We ran ωB97M-V/SMD//B3LYP-D4 with no outer waters on the aqueous [MoO3(C7H4O3)(H2O)]²⁻ ion (distorted octahedral, singlet, ligand bound by 1 carboxyl O and 1 phenolic O; ligand, in any protonation state: salicylate) and found that its IAO net charge q(Mo) is 1.79 e, its intrinsic atomic orbital charge on the salicylate ligand is -1.44 e, its avg. O(oxo) IAO charge is -0.81 e, its net charge of the inner-sphere water molecule in the intrinsic atomic orbital basis is 0.08 e and its IAO charge on the most positive H is 0.419 e.